First-principles data

CoCuSn3 (space group P63mc) | DFT (LDA) | density of states within about 0.2 eV of the Fermi level 0.424 states/eV per atom
SbBSe (space group R-3m) | rVV10 | density of states within about 0.2 eV of the Fermi level 0.154 states/eV per atom
AlCr4Mo (space group F-43m) | DFT (LDA) | density of states within about 0.2 eV of the Fermi level 0.651 states/eV per atom
Mo3Ti2 (space group C2/m) | DFT-PBEsol | density of states within about 0.2 eV of the Fermi level 1.037 states/eV per atom
AgCu4AuSn2 (space group Pmm2) | MS1 | density of states within about 0.2 eV of the Fermi level 0.259 states/eV per atom
HgCu2Au (space group I-4m2) | BEEF-vdW | density of states within about 0.2 eV of the Fermi level 0.296 states/eV per atom | mean Fermi velocity 12.14 10⁵ m/s
Al3PdIr2Zr3 (space group P-62m) | DFT-r2SCAN | density of states within about 0.2 eV of the Fermi level 0.383 states/eV per atom
Ga3ZnFe4 (space group R-3m) | DFT-PBEsol | density of states within about 0.2 eV of the Fermi level 1.184 states/eV per atom | spin polarisation near the Fermi level -74.68 % | largest spin moment on one atom 1.284 μB
RhRuMnGe (space group F-43m), ε_biax = -3% in the (001) plane, all other strains zero | DFT-PBEsol | density of states within about 0.2 eV of the Fermi level 0.551 states/eV per atom | mean Fermi velocity 2.328 10⁵ m/s | spin polarisation near the Fermi level 95.78 % | largest spin moment on one atom 3.237 μB | magnetocrystalline anisotropy (positive for an easy axis) 0.025 meV/atom | magnetocrystalline anisotropy per volume (positive for an easy axis) 0.316 MJ/m³
Co2ZrP2 (space group I4/mmm) | optPBE-vdW | density of states within about 0.2 eV of the Fermi level 0.468 states/eV per atom | spin polarisation near the Fermi level -4.84 % | largest spin moment on one atom 0.518 μB | magnetocrystalline anisotropy (positive for an easy axis) 0.033 meV/atom | magnetocrystalline anisotropy per volume (positive for an easy axis) 0.411 MJ/m³ | orbital moment of the most magnetic element 0.021 μB
ordered Sr2.5Ca0.5Hg2 (space group P4/mmm) | vdW-DF-cx | density of states within about 0.2 eV of the Fermi level 0.657 states/eV per atom
Ce2N2Cl5 (space group Cmmm), at a pressure of 3 GPa | OFR2 (remark: doubtful) | density of states within about 0.2 eV of the Fermi level 0.999 states/eV per atom
PbAu4Ca5 (space group P4/mmm) | MS-B86bl (remark: doubtful) | density of states within about 0.2 eV of the Fermi level 0.527 states/eV per atom
Cr4Ta5 (space group I4/mmm), ε_biax = -3% in the (110) plane, all other strains zero | r2SCAN-L | density of states within about 0.2 eV of the Fermi level 0.784 states/eV per atom
PtTaSe4 (space group P2/m) | DFT-PBEsol | density of states within about 0.2 eV of the Fermi level 0.515 states/eV per atom
Al5Cu3NiIr (space group P4mm) | DFT-HSE06 | density of states within about 0.2 eV of the Fermi level 0.237 states/eV per atom